- Zn₂AsN₃ (space group Cmc2₁, no. 36): r2SCAN+rVV10 bulk modulus 174 GPa
- K3SrSi8 (space group P6/mmm): r²SCAN net magnetic moment 0.0 μB/atom